First-principles data

Q: What does r2SCAN give for ZnTaO3 (space group P-1)?
A: The shear modulus is 48.5 GPa, the Young's modulus is 132 GPa, the Poisson ratio is 0.36, the density is 7.14 g/cm³, the hydrostatic bulk modulus is 158 GPa and the universal anisotropy index is 2.4.

Task: estimate the r2SCAN result for La2NiAu (space group P21/m, No. 11).
Answer: field gradient Vzz (Ni) -5.61 ×10²¹ V/m², field gradient's asymmetry (Ni) 0.35, quadrupole coupling size (Ni) 22.0 MHz and highest NQR line (Ni) 11.2 MHz

Task: estimate the r2SCAN+rVV10 shifted to the HSE06 gap result for HgAl2Te4 (space group I-4, No. 82).
Answer: refractive index at 589 nm (across c) 3.35 and refractive index at 589 nm (along c) 3.30

Task: estimate the r2SCAN result for CsTlO2 (space group R-3m, No. 166).
Answer: mean electron mass 0.34 m_e